Calculated properties

Calculations on CaGeN [P4/nmm, No. 129] with r²SCAN+rVV10, from the Fermi surface yield a mean plasma frequency of 5.59 eV. With r²SCAN, from the Fermi surface, we obtain for Mo3ScC3 [Pm-3m, No. 221] a mean plasma frequency of 4.17 eV. Calculations on YAlC [Cmcm] with r²SCAN+rVV10, from the Fermi surface yield a mean plasma frequency of 3.80 eV. Calculations on RhLaKH6 [Pmmm, No. 47] with r²SCAN+rVV10, from the Fermi surface yield a mean plasma frequency of 3.03 eV. With r²SCAN+rVV10, from the Fermi surface, we obtain for Bi4PdLaNa2 [P4/nmm, No. 129] a mean plasma frequency of 4.81 eV. With r²SCAN, from the Fermi surface, we obtain for Zr10ReSb5 [I422] a mean plasma frequency of 2.14 eV. Calculations on Sn3In2Rh6B2 [P-62m, No. 189] with r²SCAN, from the Fermi surface yield a mean plasma frequency of 3.59 eV. With r²SCAN, from the Fermi surface, we obtain for L21 Ni2MgSb a mean plasma frequency of 5.80 eV. Calculations on CuLa3Ge2 [Pnma, No. 62] with r²SCAN, from the Fermi surface yield a mean plasma frequency of 1.41 eV. Calculations on Be12Pt [I4/mmm, No. 139] with r²SCAN+rVV10, from the Fermi surface yield a mean plasma frequency of 4.20 eV. Calculations on PdFe3 [Fm-3m, No. 225] with PBE, from the Fermi surface yield a mean plasma frequency of 5.31 eV. With r²SCAN, from the Fermi surface, we obtain for Zr3AsSe3 [Pm-3m, No. 221] a mean plasma frequency of 4.74 eV. Calculations on CrNbGe [P-62m, No. 189] with PBE, from the Fermi surface yield a mean plasma frequency of 1.76 eV. With r²SCAN, from the Fermi surface, we obtain for GaMgBa [Pnma, No. 62] a mean plasma frequency of 2.64 eV. With PBE, from the Fermi surface, we obtain for Mg6NiGa2 [P-62m] a mean plasma frequency of 5.23 eV. With r²SCAN, from the Fermi surface, we obtain for Ni6VSc [P6_3/mmc, No. 194] a mean plasma frequency of 2.28 eV. With r²SCAN, from the Fermi surface, we obtain for Rh2YB2 [I4/mmm, No. 139] a mean plasma frequency of 5.05 eV. Calculations on La2H5 [P6_3/mmc, No. 194] with r²SCAN+rVV10, from the Fermi surface yield a mean plasma frequency of 2.37 eV. With PBE, from the Fermi surface, we obtain for TiVOs2 [Fm-3m] a mean plasma frequency of 4.34 eV. With PBE, from the Fermi surface, we obtain for inverse Heusler RhFe2Ge a mean plasma frequency of 4.36 eV. Calculations on FeSc2H2 [I4/mmm, No. 139] with r²SCAN, from the Fermi surface yield a mean plasma frequency of 3.46 eV. With r²SCAN, from the Fermi surface, we obtain for LiScCu2Al4 [I4/mmm] a mean plasma frequency of 5.19 eV. With r²SCAN, from the Fermi surface, we obtain for FeMn2H2 [I4/mmm, No. 139] a mean plasma frequency of 2.57 eV. With r²SCAN, from the Fermi surface, we obtain for Bi2Pd2Ba3S [P6_3/mmc, No. 194] a mean plasma frequency of 3.40 eV. With r²SCAN, from the Fermi surface, we obtain for Y3Ru [Pnma] a mean plasma frequency of 1.82 eV. With r²SCAN, from the Fermi surface, we obtain for LaMg3NiIn [Cmcm] a mean plasma frequency of 3.99 eV. With r²SCAN, from the Fermi surface, we obtain for Zr3Ru3SiAs2 [P-62m] a mean plasma frequency of 3.40 eV. With r²SCAN+rVV10, from the Fermi surface, we obtain for NdOs4B4 [P42/n] a mean plasma frequency of 2.05 eV. Calculations on AlGa4Cu3 [P4/mmm, No. 123] with r²SCAN+rVV10, from the Fermi surface yield a mean plasma frequency of 7.13 eV. Calculations on Mo3NaTe9 [Cm, No. 8] with r²SCAN+rVV10, from the Fermi surface yield a mean plasma frequency of 1.85 eV. Calculations on Zn5La2NaBr2 [R-3m, No. 166] with r²SCAN, from the Fermi surface yield a mean plasma frequency of 2.36 eV. With r²SCAN+rVV10, from the Fermi surface, we obtain for BiPd5CsS2 [I4mm, No. 107] a mean plasma frequency of 2.89 eV.